[r2SCAN] non-crystalline (SiO₂)₀.₆₂(SrO)₀.₃₈ (remark: a learned potential made the glass): static relative permittivity = 7.61
[r²SCAN with HSE06's shift] non-crystalline Si₄₆C₁₄N₁₃H₂₇ (at.%, 2.032 g/cc) (remark: a learned potential made the glass; this method failed a lab check: refractive index): refractive index n at λ = 633 nm = 2.555
[r²SCAN with HSE06's shift] non-crystalline (Ta₂O₅)₀.₈₁₈(SiO₂)₀.₁₈₂ (remark: a learned potential made the glass): computed band gap energy by the Tauc method = 4.75 eV, refractive index n at λ = 633 nm = 2.048
[r²SCAN+rVV10] amorphous Si65Na30Zn5 oxide (remark: a learned potential made the glass): mass density (ρ) = 2.437 g/cm^3, modulus of elasticity = 52.5 GPa, average coordination number of the cations = 4.24, average bond length = 1.902 angstrom, ΔE_f = -2.77 eV per atom
[r²SCAN with HSE06's shift] non-crystalline Zr₀.₃₈La₀.₂₆Si₀.₂Hf₀.₁₆O₀.₇₄₈N₀.₇₄₈ (remark: a learned potential made the glass): computed band gap energy by the Tauc method = 3.27 eV, refractive index n at λ = 633 nm = 2.378
[r2SCAN] amorphous Ti49Ta23Ge20Nb8 oxide (remark: a learned potential made the glass): static relative permittivity = 17.1
[r²SCAN with HSE06's shift] non-crystalline (ZnO)₀.₇₁(In₂O₃)₀.₁₅₅(Ga₂O₃)₀.₁₃₅ (remark: a learned potential made the glass): refractive index n at λ = 633 nm = 2.044
[r²SCAN with HSE06's shift] non-crystalline Ge₁₈Sb₂₇Te₅₅ (remark: a learned potential made the glass; this method failed a lab check: Tauc gap, between like materials): computed band gap energy by the Tauc method = 0.459 eV
[r²SCAN with HSE06's shift] non-crystalline (Ta₂O₅)₀.₆₁₃(HfO₂)₀.₃₁₉(Nb₂O₅)₀.₀₆₇ (remark: a learned potential made the glass): computed band gap energy by the Tauc method = 4.56 eV, refractive index n at λ = 633 nm = 2.114
[r²SCAN+rVV10] non-crystalline Si₀.₅Ca₀.₃₂Mg₀.₁₈O₀.₆₄₄N₀.₅₇₁ (remark: a learned potential made the glass): mass density (ρ) = 2.921 g/cm^3, modulus of elasticity = 115 GPa, average coordination number of the cations = 4.70, average bond length = 2.053 angstrom, ΔE_f = -2.24 eV per atom
[r²SCAN+rVV10] amorphous In51Zn30Si19 oxide (remark: a learned potential made the glass): mass density (ρ) = 5.706 g/cm^3, modulus of elasticity = 92.6 GPa, average coordination number of the cations = 4.90, average bond length = 2.034 angstrom, ΔE_f = -1.99 eV per atom
[r²SCAN with HSE06's shift] non-crystalline Ge₁₅Se₂₇S₅₈ (remark: a learned potential made the glass): refractive index n at λ = 1550 nm = 2.208
[r2SCAN] non-crystalline (In₂O₃)₀.₆₅₃(SnO₂)₀.₃₄₇ (remark: a learned potential made the glass): static relative permittivity = 15.7
[r²SCAN+rVV10] amorphous Ta64Hf26La10 oxide (remark: a learned potential made the glass): mass density (ρ) = 7.993 g/cm^3, modulus of elasticity = 100 GPa, average coordination number of the cations = 6.09, average bond length = 2.083 angstrom, ΔE_f = -3.28 eV per atom
[r²SCAN+rVV10] non-crystalline Ge₁₃Te₆₀S₂₇ (remark: a learned potential made the glass): mass density (ρ) = 4.736 g/cm^3, modulus of elasticity = 17.5 GPa, mean number of nearest neighbours = 2.40, average bond length = 2.569 angstrom, ΔE_f = -0.0233 eV per atom
[r²SCAN+rVV10] non-crystalline (In₂O₃)₀.₃₂₅(SnO₂)₀.₄₉(SiO₂)₀.₁₈₅ (remark: a learned potential made the glass): mass density (ρ) = 6.143 g/cm^3, modulus of elasticity = 108 GPa, average coordination number of the cations = 5.50, average bond length = 2.070 angstrom, ΔE_f = -1.94 eV per atom
[r²SCAN with HSE06's shift] amorphous Si39Te61 (remark: a learned potential made the glass; this method failed a lab check: Tauc gap, between like materials): computed band gap energy by the Tauc method = 1.13 eV
[r²SCAN+rVV10] non-crystalline (La₂O₃)₀.₄₃₃(Al₂O₃)₀.₀₆(TeO₂)₀.₅₀₇ (remark: a learned potential made the glass): mass density (ρ) = 5.709 g/cm^3, modulus of elasticity = 61.3 GPa, average coordination number of the cations = 5.64, average bond length = 2.328 angstrom, ΔE_f = -2.75 eV per atom
[r²SCAN+rVV10] non-crystalline Si₄₆N₅₄ (at.%, 2.994 g/cc) (remark: a learned potential made the glass): modulus of elasticity = 261 GPa, average bond length = 1.788 angstrom, ΔE_f = -0.969 eV per atom, P = -2.1 GPa
[r2SCAN] non-crystalline Si₀.₇₉Sr₀.₁₆Mg₀.₀₅O₀.₆₄₈N₀.₇₆₁ (remark: a learned potential made the glass): static relative permittivity = 8.71
[r²SCAN with HSE06's shift] non-crystalline Ge₂₉S₇₁ (remark: a learned potential made the glass; this method failed a lab check: Tauc gap, between like materials): computed band gap energy by the Tauc method = 2.39 eV
[r2SCAN] amorphous Ge29Te37Se28S6 (remark: a learned potential made the glass): static relative permittivity = 15.3
[a learned potential] amorphous Ge40S37.2Se22.8: mass density (ρ) = 3.591 g/cm^3, number density = 36.66 atoms/nm³, mean number of nearest neighbours per atom = 2.771
[r2SCAN] non-crystalline Mg₀.₅₄Si₀.₃₇Ta₀.₀₉O₀.₇₅₂N₀.₅₀₂ (remark: a learned potential made the glass): computed energy gap including band tails = 3.10 eV